{"formula": "CdHgSe2", "sg": "P3m1", "case": "(11-20) surface, 6.6 Å film", "xc": "PBE", "electron affinity [eV]": 4.4}
{"formula": "zincblende AlN", "case": "(110) facet, 6.2 Å thick", "xc": "HSE06@PBE", "electron affinity [eV]": 2.9, "expt.": "AlN (phase not stated): electron affinity 1.9 eV (clean surface, approximate)"}
{"formula": "wurtzite ZnSe", "sg": "P63mc", "case": "(10-10) facet, 3.5 Å thick", "xc": "PBEsol", "electron affinity [eV]": 3.4, "expt.": "ZnSe (F-43m): electron affinity 4.09 eV (300 K)"}
{"formula": "alpha-V2O5", "case": "(010) facet, 5.8 Å thick", "xc": "PBEsol", "electron affinity [eV]": 5.1, "expt.": "V2O5 (Pmmn): electron affinity 6.46 eV"}
{"formula": "CdI2-type MgBr2", "sg": "P-3m1", "case": "sheet, 1 layer", "xc": "PBE", "electron affinity [eV]": 2.5}
{"formula": "B1 ZnO", "case": "(001) facet, 12.8 Å thick", "xc": "PBE+D3(BJ)", "electron affinity [eV]": 4.2, "expt.": "ZnO (P63mc): electron affinity 4.17 eV"}
{"formula": "rhombohedral Bi2Se3", "case": "2D sheet, 3-layer-thick film", "xc": "r2SCAN+D3(BJ)", "electron affinity [eV]": 5.0}
{"formula": "AsSbSTe2", "case": "sheet, under +1.5% of biaxial strain in its plane", "xc": "HSE06@PBE", "remark": "doubtful", "electron affinity [eV]": 4.7}
{"formula": "Cd2SeTe", "sg": "P3m1", "case": "(11-20) surface, 9.1 Å film", "xc": "PBE", "electron affinity [eV]": 4.1}
{"formula": "PbC2O4", "sg": "P-1", "case": "2D sheet, 1L", "xc": "HSE06@PBE", "electron affinity [eV]": 2.4}
{"formula": "Rh2S3", "case": "(0001) film, about 8 Å thick, with Ir for the outermost Rh", "xc": "PBE", "electron affinity [eV]": 5.1}
{"formula": "ZrSnSe4", "sg": "Imma", "case": "(110) facet, 10.9 Å thick", "xc": "PBE", "electron affinity [eV]": 5.3}